Calculated properties

[LDA] (110) Y2PdGe surface [P2_1/m], t_film = 10.0 Å (remark: doubtful: it includes the strain energy of another functional's geometry): surface energy per unit area = 1.67 J m-2
[r²SCAN] PdNiAuIn2 [P3m1], (11-20) surface, 6.6 Å film: density of electronic states g(E) within roughly 0.2 eV on either side of the Fermi level = 0.535 states/eV per atom
[HSE] SrSnGeO5 [C2/c], bismuth substitutional on germanium, 1 out of 4: substitution energy E_sub = 4.45 eV
[r²SCAN] Ta5Mo [C2/m]: calculated bandgap energy = 0.00 eV
[r2SCAN+rVV10] (10-10) Zr3PtNi2Zn3 surface [P-62m], t_film = 6.0 Å: density of electronic states g(E) within roughly 0.2 eV on either side of the Fermi level = 0.946 states/eV per atom
[LDA] Sn4GeSSe9 [Cm] (remark: doubtful: the gap is so narrow that the bands may be inverted): directionally averaged hole effective mass (harmonic mean) = 0.383 mₑ
[GGA-PBEsol] Y3GeTe2 [C2/m], (010) surface, 19.0 Å film: E_vac − EF = 3.52 eV
[GGA-PBEsol] (11-20) BaTiSe3 surface [P3m1], t_film = 6.8 Å: mean nearest-neighbour distance = 2.549 angstrom, film thickness (nucleus to nucleus) = 6.455 angstrom, shortest interatomic distance = 2.300 angstrom
[r²SCAN] Cd4S3Te [R3m]: calculated bandgap energy = 0.25 eV
[LDA] Ca2AgSi3 [Fmmm], tin substitutional on silicon (site 2 of 2), 1 out of 12: density of electronic states g(E) within roughly 0.4 eV on either side of the Fermi level = 0.250 states/eV per atom
[r2SCAN+rVV10] Mg2RhAl3 [R-3m] (remark: doubtful: it includes the strain energy of another functional's geometry): formation energy from the elements = -0.45 eV/atom
[GGA-PBEsol] YCuSi3 [P2/m]: density of electronic states g(E) within roughly 0.2 eV on either side of the Fermi level = 0.209 states/eV per atom
[r2SCAN+rVV10+SOC] Sc3Ni2In4 [P-6], Pb substituting for In (11-fold site), 1 in 12 (remark: doubtful: it includes the strain energy of another functional's geometry): substitution energy E_sub = 0.32 eV
[HISS] (100) Lu2TlF7 surface [Cmmm], t_film = 6.9 Å: electron affinity = 2.10 eV
[MACE-MPA-0 (machine-learned potential)] MgNi2Si2 [I4/mmm]: atomic volume = 14.3 Å³ per atom
[GGA-PBEsol] (11-20) La2CoCuO6 surface [R-3], t_film = 8.2 Å: magnetic moment = 0.25 μB per atom